Within rev-vdW-DF2, CH2OH adsorbed on Mo(111) is found to have a shortest bond from adsorbate C to surface Mo of 2.25 Å, a shortest bond from adsorbate O to surface Mo of 2.26 Å, a longest C-H bond length within the adsorbate of 1.14 Å, a C-O bond length within the adsorbate of 1.49 Å and a O-H bond length within the adsorbate of 0.99 Å.